First-principles data

## Ir3 Ni3 Zr2 [Pmmm, No. 47], Co incorporated on the Ni sublattice (next to 6 Ir, 2 Ni and 4 Zr), 1 in every 12 substituted
GGA-PBEsol results
ΔE_sub: 0.37 eV

## Ga8 Se5 Te3 [Pm, No. 6], neutral interstitial Cu atom, 32 atoms/cell
rev-vdW-DF2 results
calculated largest eigenvalue gap in the neighborhood of the Fermi level: 0.316 eV
calculated energy gap between occupied and unoccupied states: 0.000 eV

## Ge2 H3 Si10, free-standing 2D crystal, outermost H replaced by Cl
r²SCAN results
electron affinity (EA): 5.03 eV

## La3SeO3 [R-3], neutral O vacancy, 28-atom cell, from the pure elements
HSE results
remark: doubtful: it includes the strain energy of another functional's geometry
defect formation enthalpy ΔH_f: 6.24 eV